the (110) TaVC2 surface in P4/mmm (10.9 Å film) was studied in r2SCAN meta-GGA, where its electronic DOS in a window of about ±0.2 eV centered on the Fermi energy equals 0.518 states/eV per atom. BaSrHfTiO6 in Pmm2 was studied in MACE-MPA-0 (machine-learned potential), where its formation energy from the elements equals -3.4 eV per atom. Within DFT-LDA, arsenic on the tellurium site (next to 1 Bi and 2 Sb) in a sheet of Bi2Sb2SeTe5 (20% As) (remark: doubtful) is found to have a vacuum work function of 5.3 eV. Within DFT (PBEsol), CeCu2SiGe in I4mm is found to have a calculated Eg of 0.0 eV. MgZn4O5 in Cm was studied in PBE+D3(BJ), where its orientationally averaged effective hole mass (harmonic average) equals 0.561 m_e. The (010) surface of SiGe3 in Imm2 (13.1 Å film, hydrogen-capped) was studied in HSE06 hybrid DFT, where its electron affinity equals 3.6 eV. A film with its surfaces parallel to the (001) planes of Ta (about 10 Å thick, with Au for the outermost Ta) was studied in DFT (PBE), where its vacuum work function equals 5.0 eV. Bi substituting for Sn in SnWTe4 in P-6m2 (1 in 4) was studied in rev-vdW-DF2, where its a-axis lattice constant equals 3.583 Å, its c equals 15.09 Å, its mean distance between the dopant and its 6 nearest neighbours equals 3.167 Å and its change in cell volume per atom equals 0.159 %. Within DFT (PBE), the (110) SrCaPBr surface in P4/mmm (6.1 Å film) is found to have an electron affinity of 2.4 eV. Within MACE-MPA-0 (machine-learned potential), Zn4Te3Se in P-43m is found to have an average volume per atom of 28 Å^3/atom. the (001) FePtSi2 surface in P21 (14.1 Å film) was studied in DFT (PBE) (remark: doubtful), where its vacuum work function equals 4.9 eV. Within MACE-MPA-0+D3(BJ) (machine-learned potential), an atomically thin sheet of 3R-MoSe2 in R3m (4 layers) is found to have a cleaving energy of 0.5 J/m².